Calculated properties

r2SCAN predicts that a sheet of Nb1 S8 Ta1 W2 (remark: doubtful: it includes the strain energy of another functional's geometry) has a mixing energy relative to isostructural NbWS4 and TaWS4 sheets of -0.381 meV atom⁻¹.